| compound | case | functional | average QTAIM atomic charge of Co [e] | average QTAIM atomic charge of Hf [e] | average QTAIM atomic charge of O [e] |
|---|---|---|---|---|---|
| Pca2₁ HfO$_{2}$ with 9.38% Co on cation sites, compensated by vacancies on 4.69% of O sites | no applied stress, one SQS realization with cell contents Hf$_{29}$Co$_{3}$O$_{61}$ | r2SCAN+rVV10 | 1.37 | 2.72 | -1.36 |